Computed values

At the HSE06 level, monoclinic Nb6C5 [C2/m] (r2SCAN structure, axes c < a < b) shows a mean Fermi velocity of 5.48 ×10⁵ m/s.
At the LAK level, 1T-CNb₂S₂ (at the r2SCAN equilibrium geometry) (remark: without dispersion, so weakly bound layers or chains may lie too far apart) shows a mean Fermi velocity of 5.96 ×10⁵ m/s.